| Compound | Symmetry | Case | Functional | Remark | Result |
|---|---|---|---|---|---|
| indium arsenide | F$\bar{4}$3m | decohesion between adjacent (100) planes, split across an interplanar gap of 1.53 Å, exposing indium on one face and arsenic on the opposite face | DFT-r2SCAN | on a k-mesh that may miss the band edges | calculated band gap (at a rigid opening of 0.15 Å) 0.00 eV; calculated band gap (at a rigid opening of 0.3 Å) 0.07 eV; calculated band gap (at a rigid opening of 0.45 Å) 0.00 eV; calculated band gap (at a rigid opening of 0.6 Å) 0.00 eV; calculated band gap (at a rigid opening of 0.8 Å) 0.00 eV; calculated band gap (at a rigid opening of 1.05 Å) 0.00 eV |
| cadmium selenide | P6$_3$mc | wurtzite, uniaxial tension along [0001], all other stress components relaxed | HSE06 on r²SCAN geometries | on a coarse k-mesh that may miss the band edges | band gap (at r2SCAN's highest stress) 0.83 eV |
| silica | P4$_1$2$_1$2 | α-cristobalite, shear on (001) along [010], other stresses relaxed | DFT-r2SCAN | on a k-mesh that may miss the band edges | calculated band gap (at 5.2% shear strain) 6.29 eV; calculated band gap (at 6.1% shear strain) 6.27 eV; calculated band gap (at 6.6% shear strain) 6.26 eV |